DFT results

RPBE-D3//r2SCAN+rVV10 gives adsorbed SiH4 on Si(111):Cl with every surface Si site bearing one Cl (associative (non-dissociative) adsorption at 0.87 nm⁻²) (remark: not checked against measurements) an adsorption energy, negative when adsorption is favourable of -0.14 eV.
ωB97M-V//r2SCAN+rVV10 gives CH2 adsorbed on the fluorinated m-HfO2(-111) surface with a surface F density of 18.3 nm⁻² (associative (non-dissociative) adsorption at 0.76 nm⁻²) (remark: not checked against measurements; the surface is metastable, as it has a lower form; a bond of the surface opens) an adsorption energy, negative when adsorption is favourable of -2.33 eV.
rev-vdW-DF2 predicts that the AlH2Cl/Mo(110) adsorption system (remark: this method missed its lab check; some starts fell apart, so it may be short-lived) has a surface binding energy of the adsorbate, Eb (negative if bound) of -3.09 eV and a formation energy, ΔE_form, using solid Al, HCl gas and H2 gas as references of -3.27 eV.
RPA@PBEsol//r2SCAN+rVV10 predicts that HfCl4(ads) on clean Al(111) (associative (non-dissociative) adsorption at 0.91 nm⁻²) (remark: not checked against measurements) has an adsorption energy, negative when adsorption is favourable of -0.70 eV.
r2SCAN+rVV10 predicts that MoOCl4 on amorphous SiO2 (4.1 F per nm²) (associative (non-dissociative) adsorption at 0.69 nm⁻²) (remark: not checked against measurements; one small patch, and a learned potential made the glass; the surface is metastable, as it has a lower form; at best metastable, as a reacted form is lower in r2SCAN+rVV10) has an adsorption energy, negative when adsorption is favourable of -0.70 eV.
HSE06-D3//r2SCAN+rVV10 predicts that β-phase Si3N4(0001) with 6.0 NH2 and 6.0 NH per square nanometre and SiF4 adsorbed on it (associative (non-dissociative) adsorption at 0.67 nm⁻²) (remark: not checked against measurements) has an adsorption energy, negative when adsorption is favourable of -0.77 eV.
r2SCAN+rVV10//rev-vdW-DF2 gives cod adsorbed on Ru(0001) (cod: 1,5-cyclooctadiene) (remark: the same calculation in rev-vdW-DF2 missed its lab check) a surface binding energy of the adsorbate, Eb (negative if bound) of -2.85 eV and a reaction energy of formation from gaseous CH4 and gaseous H2 of 6.36 eV.
r2SCAN+rVV10//rev-vdW-DF2 gives adsorbed SiH4 on tetragonal MoSi2(112) (Si termination, 14.5 F/nm² preadsorbed) (slab area 1.24 × 10⁻¹⁴ cm² per cell) (remark: the same calculation in rev-vdW-DF2 missed its lab check on clean surfaces; the surface itself rearranges; the layer has a lower arrangement that the search missed; may include a further rebuilding of the surface) a surface binding energy of the adsorbate, Eb (negative if bound) of -0.46 eV and an adsorption energy relative to that on the clean surface (positive = destabilized) of -0.24 eV.
optB88-vdW//rev-vdW-DF2 predicts that CH3N(CH3)CH2CHCH2(ads) on Al-terminated CuAl2(001), θ phase (remark: the same calculation in rev-vdW-DF2 missed its lab check) has a surface binding energy of the adsorbate, Eb (negative if bound) of -2.04 eV and a formation energy taking CH4(g), NH3(g) and H2(g) as reference states of 3.26 eV.
RPBE-D3//r2SCAN+rVV10 predicts that GeMe4 adsorbed on hydroxylated α-Al2O3(0001), with 15.3 bridging OH per nm² (coverage 0.73 per nm², intact) (remark: not checked against measurements) has an adsorption energy, negative when adsorption is favourable of -0.53 eV.
vdW-DF2 predicts that the NH3/NiSi(010) adsorption system, bare substrate, Pnma axes with b < a and b < c (associative (non-dissociative) adsorption at 0.89 nm⁻²) (remark: not checked against measurements; the thin slab distorts; the surface is metastable, as it has a lower form) has an adsorption energy, negative when adsorption is favourable of -0.74 eV.
ωB97M-V//r2SCAN+rVV10 gives benzotriazole adsorbed on diamond(100)-(2×1), with one H on each dimer atom (associative (non-dissociative) adsorption at 0.99 nm⁻²) (remark: not checked against measurements) an adsorption energy, negative when adsorption is favourable of -0.70 eV.